Computed values

| compound | symmetry | system | functional | result |
|---|---|---|---|---|
| GaP4N7 | C2/c | - | derived from HSE06, and from the study of self-trapping (r2SCAN+rVV10, with the carrier's self-interaction removed), with any spin-orbit correction | calculated energy gap, corrected for any spin-orbit coupling, minus the depth of the self-trapped hole (STH) state measured from the VBM 2.24 eV |
| Sr3P2H4 | Pna21 | - | r2SCAN+rVV10 | volume 19 Å³/atom |
| HgLi2Se4Si | P2_1, No. 4 | - | the study of doping limits (r2SCAN+rVV10, against HSE06's band edges) | p-type doping limit relative to the valence band maximum 0.86 eV; n-type doping limit below the conduction band minimum 1.11 eV; minimum of the electron and hole doping limits 0.86 eV |
| Ca3Rh4Ge13 | Pm-3n | - | r2SCAN | formation energy from the elements -0.4 eV/atom |
| Y5GaS4 | I4/m | - | r2SCAN | volume 22 Å³/atom |
| Ba21OSe6S8F12 | P31m | - | r2SCAN | formation energy from the elements -3.1 eV/atom |
| GaNi2Si(0001) surface | P-6m2, No. 187 | slab: large | r2SCAN | H adsorption energy (r2SCAN) -0.63 eV; Cl adsorption energy (r2SCAN) -1.19 eV; difference in adsorption energies (H minus Cl) at the r²SCAN level 0.56 eV |
| Al7Cl2I3Te8 | P1, No. 1 | - | r2SCAN+D4 | magnetic moment 0.0 Bohr magnetons per atom |
| BiPt3Sb2(010) surface | Cmcm, No. 63 | - | RPBE | DFT (RPBE) adsorption energy for H* 0.04 eV |
| Ba35GdGe16O4 | Pm | - | r2SCANh | formation energy from the elements -0.9 eV/atom |
| Ni2Sc3Si3(010) surface | Cmcm, No. 63 | non-spin-polarized | r2SCAN | electron work function 3.3 eV |
| Al2CoCu | Fm-3m, No. 225 | - | r2SCAN | bulk modulus K 152 GPa |
| CdHg3Te4 | P-43m, No. 215 | - | the study of doping limits (r2SCAN+rVV10, against HSE06's band edges) | n-type doping limit below the conduction band minimum -0.52 eV; p-type doping limit relative to the valence band maximum -0.30 eV |
| Mg4O11Zn7 | Cc, No. 9 | - | the study of doping limits (r2SCAN, against HSE06's band edges) | p-type doping limit relative to the valence band maximum 0.15 eV |
| F21H16In2KMgN4Zn6(01-1) surface | P1, No. 1 | - | r2SCAN | surface formation energy 0.4 J/m² |
| NaLa2S3 | P-3m1 | (0001) surface | r2SCAN | electron work function 1.6 eV |